Simulation summary

Task: estimate the r2SCAN ΔSCF on r2SCAN+rVV10 geometries result for a Ni atom (in C10H10Ni; bonded to 8 C) of reacted NiCp2 (inserted into a surface Si-Si bond) on Si(100)-(2×1) with one OH and one H coadsorbed on each dimer in a non-alternating arrangement along the row (at a coverage of 0.85/nm²) (remark: its lab check passed, but had no case like this; the surface is metastable, as it has a lower form; its calibration, in a metal, may not carry over; other products may be lower; less sure for a transition metal in a compound).
Answer: E_B(Ni 2p3/2) (adsorbate-free surface E_vac = 0, calibrated to one experimental line) 858.16 eV

Q: What does RPBE ΔSCF on r2SCAN+rVV10 geometries give for a surface Ni atom (bonded to 4 Si, and to S of the adsorbate; 0.2 Å above the adsorbate-free surface's top heavy atom) beside reacted SF4 (split into F2S (on Ni) and 2 × F (on Si)) on clean NiSi(010) slab (Miller indices referred to the Pnma cell with b shortest) (at a coverage of 0.89/nm²) (remark: its lab check passed, but had no case like this; the thin slab distorts; the surface is metastable, as it has a lower form; its calibration, in a metal, may not carry over; other products may be lower)?
A: The Ni 2p3/2 binding energy (referenced to the Fermi level, calibrated to one measured line) is 853.49 eV.